Simulation summary

compound; space group; case; method; result
Pt5Ni; -; (010) film, about 12 Å thick, with Pd for the outermost Pt; DFT-HSE06; calculated energy gap 0.00 eV
α-Sr2CrO4; I4/mmm, no. 139; -; DFT-r2SCAN; "electronic DOS in a window of about ±0.4 eV centered on the Fermi energy 0.344 states/eV per atom; near-E_F spin polarization 99.98 %; largest on-site spin moment 1.770 μ_B"